## HgCd2ZnAs4 (P2_1)
hybrid DFT (HSE06) results
calculated minimum direct band gap: 0.72 eV
calculated density: 7.10 g/cm^3
energy relative to competing phases: 70 meV per atom

## Os2GeSi (P21)
hybrid DFT (HSE06) results
calculated Eg: 0.97 eV

## LiHfS2 (P63/mmc)
DFT (r2SCAN) results
root mean square Fermi velocity: 3.02 10⁵ m/s
ωp,a: 3.47 eV
plasma energy along the b direction: 3.47 eV
plasma energy along the c direction: 1.28 eV

## Cu2ZnSnTe2Se2 (C2)
r2SCAN with spin-orbit coupling results
r2SCAN+SOC band gap: 0.02 eV

## LiBaYCd3Sb4 (P2_1/m)
DFT (r2SCAN) results
magnetic moment per atom: 0.00 μB/atom

## Cu2GeTe2Se (Imm2)
r2SCAN+rVV10 results
bulk modulus B0: 62 GPa

## ScHfIrPtSb2 (R3m)
Meep, on r2SCAN with the gap of HSE06 results
polarization extinction ratio (PER) of the wire grid at 365 nm: 58.1 dB
wire-grid polarizer transmittance at 365 nm: 58 %

## Lu4V3IrB16 (Pm)
hybrid DFT (HSE06) results
average volume per atom: 9.8 Å³/atom

## BeSi2CN2 (I-4m2)
r2SCAN+rVV10 results
enthalpy of formation: -1.03 eV atom⁻¹

## CuPdSe2Cl (Pnma)
hybrid DFT (HSE06) results
calculated minimum direct band gap: 1.48 eV

## ZnBe3Se4 (I-42m)
DFT (r2SCAN) results
average volume per atom: 18.5 Å³/atom

## Al5AsP4 (I-4), carriers: electrons
PBEsol, with the gap widened to HSE06's results
optical dielectric constant ε∞ with the gap opened to match HSE06: 7.5
static permittivity εs (HSE06-corrected band gap): 9.6